Ni3Pt3Co [Imm2], cell parameters taken from CoAu3Ni3
functional: r²SCAN
DOS within ~0.2 eV of EF: 1.083 states/eV per atom
spin polarisation in the vicinity of the Fermi level: -69.31 %
maximum local spin moment: 2.198 Bohr magnetons

MnSeO4 [Cmcm], -0.75% biaxial strain in the (001) plane
functional: r²SCAN
maximum local spin moment: 4.556 Bohr magnetons
ΔE vs. the undeformed cell: 0.725 meV per atom
average in-plane stress (σxx + σyy)/2 (tensile > 0): -0.963 GPa
measured: unstrained MnSeO4 (α, NiSO4 type, Cmcm): ordered moment 4.76 μB (for Mn, 5 K, neutron diffraction)

C6H8O2 [C2/c], at 4 GPa
functional: r2SCAN+D3(BJ)
remark: without LO-TO splitting
highest optical phonon frequency at Γ: 3242 1/cm

Ni4Pt3PdFe6 [P1]
functional: HSE06
total magnetic moment per atom: 1.71 μ_B/atom